Calculated properties

* In2GaP2As (I-4m2), +3% biaxial strain in the (001) plane: DFT (LDA) E(ε) − E(0) 12.46 meV/atom, half-trace of the in-plane stress tensor (compression negative) 2.659 GPa
* BaLuO₆I (P312), (0001) in-plane biaxial strain of +3%: MACE-MPA-0 (machine-learned potential) E(ε) − E(0) 18.58 meV/atom, half-trace of the in-plane stress tensor (compression negative) 5.594 GPa
* zinc-blende magnesium selenide, (110) in-plane biaxial strain of -2.25%: SCAN E(ε) − E(0) 7.114 meV/atom, half-trace of the in-plane stress tensor (compression negative) -1.860 GPa
* Sc2O2S (P-3m1), +1.5% biaxial strain in the (0001) plane: WC E(ε) − E(0) 4.805 meV/atom, half-trace of the in-plane stress tensor (compression negative) 3.810 GPa
* AlB₄N₅ (Imm2), (001) in-plane biaxial strain of +2%: DFT-PBEsol E(ε) − E(0) 10.44 meV/atom, half-trace of the in-plane stress tensor (compression negative) 12.45 GPa
* CaN₂Cl₂ (C2/m), (001) in-plane biaxial strain of +2.4%: rVV10 E(ε) − E(0) 2.924 meV/atom, half-trace of the in-plane stress tensor (compression negative) 0.769 GPa
* PbSnSSe (P2/m), (010) in-plane biaxial strain of +1.6%: HSEsol+SOC E(ε) − E(0) 6.422 meV/atom, half-trace of the in-plane stress tensor (compression negative) 1.611 GPa
* Sr₂P₂O₇ (strontium pyrophosphate) (C2/m), strained +1.12% in shear between [001] and [010]: r2SCAN+D4 E(ε) − E(0) 0.167 meV/atom, shear stress τ 0.327 GPa
* Fr2RbH3 (I4/mmm), -2% biaxial strain in the (100) plane: SG4 E(ε) − E(0) 1.879 meV/atom, half-trace of the in-plane stress tensor (compression negative) -0.461 GPa
* reidite (zirconium silicate) (I4₁/a), (001) plane strained biaxially by +2.4%, remaining dimensions unchanged: DFT (r2SCAN) E(ε) − E(0) 21.63 meV/atom, half-trace of the in-plane stress tensor (compression negative) 13.87 GPa
* AgZn2InSe4 (I-42m), -4.5% biaxial strain in the (001) plane: DFT (r2SCAN) E(ε) − E(0) 20.25 meV/atom, half-trace of the in-plane stress tensor (compression negative) -2.976 GPa
* La₂AgAuIn₂Ga₄ (C2), (001) in-plane biaxial strain of +1.6%: hybrid DFT (HSE06) (remark: doubtful) E(ε) − E(0) 5.271 meV/atom